DFT results

- WMoS3O in Amm2: r²SCAN calculated band gap 0.00 eV
- hexagonal FeTe in P6_3/mmc, no. 194: LDA calculated band gap 0.00 eV